Simulation summary

The (100) surface of Pb5S2Se3 (space group I4/mmm) (4.3 Å film) was studied in PBE, where its electron affinity equals 3.19 eV.
Within r²SCAN, a neutral Zr vacancy defect (v_Zr) in HfZrTi2N4 (space group C2/m, #12) (32-site supercell) is found to have a density of states within about 0.4 eV of the Fermi level of 0.313 states/eV per atom.
Within PBEsol, the (10-10) α-tantalum hemicarbide surface (space group P-3m1, #164) (thickness t = 10.7 Å) is found to have a mean distance to the nearest neighbour of 2.146 Å, a distance between the film's outermost nuclei of 9.386 Å and a shortest distance between two atoms of 2.091 Å.
wurtzite GaP (space group P63mc) was studied in PET-OMAD-S (machine-learned potential), where its energy of formation equals -0.40 eV/atom. As measured, GaP (cubic, F-43m) has a formation enthalpy of -102.5 kJ/mol (298 K).